Simulation summary

Q: What does r2SCAN+rVV10 give for a surface Al atom (bonded to 9 Al, and to Co of the adsorbate; 0.2 Å above the adsorbate-free surface's top heavy atom; one of 3 alike) beside intact adsorbed CoCp(CO)2 on adsorbate-free Al (111) facet (coverage 0.91 per nm²) (remark: partly dissociated, with a bond stretched by over 18%)?
A: The shortest Al–Al bond length is 2.79 Å, the largest bonded Al–Al distance is 2.95 Å and the distance from surface Al to the bonded Co atom of the adsorbate is 2.46 Å.